Calculated properties

orthorhombic Sr₃Pd₃Sb (Cmcm) by r2SCAN => interband ε2 (0.5 eV) 46, interband ε2 (0.75 eV) 28, interband ε2 (1 eV) 23, interband ε2 (1.25 eV) 16, interband ε2 (1.5 eV) 13, interband ε2 (2 eV) 12
cubic PdPt₆Cu (Fm3̄m) by r2SCAN => interband ε2 (0.5 eV) 120, interband ε2 (0.75 eV) 71, interband ε2 (1 eV) 47, interband ε2 (1.25 eV) 34, interband ε2 (1.5 eV) 29, interband ε2 (2 eV) 21
Ba2Cu2SbAs (P-6m2) by r2SCAN+rVV10 => interband ε2 (0.5 eV) 0.61, interband ε2 (0.75 eV) 0.38, interband ε2 (1 eV) 0.61, interband ε2 (1.25 eV) 3.4, interband ε2 (1.5 eV) 6.9, interband ε2 (2 eV) 13
tetragonal Sc₂Pd₆B (P4/mmm) by r2SCAN => interband ε2 (3 eV) 11, interband ε2 (5 eV) 7.2
hexagonal MgPdAg (P6₃/mmc) by r2SCAN => interband ε2 (0.5 eV) 38, interband ε2 (0.75 eV) 14, interband ε2 (1 eV) 6.2, interband ε2 (1.25 eV) 3.5, interband ε2 (1.5 eV) 2.4, interband ε2 (2 eV) 2.8
tetragonal Nb₃Ir₂Pd (P4/mmm) by r2SCAN => interband ε2 (3 eV) 21, interband ε2 (5 eV) 15
monoclinic Sc₂Pd₂GaAl₃ (Cm) by r2SCAN => interband ε2 (0.5 eV) 42, interband ε2 (0.75 eV) 29, interband ε2 (1 eV) 30, interband ε2 (1.25 eV) 32, interband ε2 (1.5 eV) 26, interband ε2 (2 eV) 19
cubic ScRh₂Ga (Fm3̄m) by r2SCAN => interband ε2 (3 eV) 15, interband ε2 (5 eV) 16
tetragonal Sr₂YPt₄In₃ (P4̄m2) by r2SCAN => interband ε2 (3 eV) 8.1, interband ε2 (5 eV) 4.8
tetragonal CuSiP₂ (I4̄2d) by r2SCAN => interband ε2 (3 eV) 4.3, interband ε2 (5 eV) 9.9
hexagonal Y₃Mg₃IrCu₂ (P6̄2m) by r2SCAN => interband ε2 (0.5 eV) 77, interband ε2 (0.75 eV) 57, interband ε2 (1 eV) 32, interband ε2 (1.25 eV) 25, interband ε2 (1.5 eV) 18, interband ε2 (2 eV) 14
tetragonal Ca₂Pd₃AgAs₄ (P4̄m2) by r2SCAN => interband ε2 (0.5 eV) 48, interband ε2 (0.75 eV) 56, interband ε2 (1 eV) 39, interband ε2 (1.25 eV) 28, interband ε2 (1.5 eV) 21, interband ε2 (2 eV) 7.4
hexagonal YbRh₃B₂ (P6/mmm) by r2SCAN => interband ε2 (0.5 eV) 72, interband ε2 (0.75 eV) 33, interband ε2 (1 eV) 20, interband ε2 (1.25 eV) 20, interband ε2 (1.5 eV) 18, interband ε2 (2 eV) 18
hexagonal HfZrN₂ (P6₃/mmc) by r2SCAN => interband ε2 (3 eV) 7.8, interband ε2 (5 eV) 7.8
cubic ZrPdCuAl (F4̄3m) by r2SCAN => interband ε2 (3 eV) 9.6, interband ε2 (5 eV) 13
monoclinic Rh₆SiB₃ (P2₁/m) by r2SCAN => interband ε2 (3 eV) 11, interband ε2 (5 eV) 10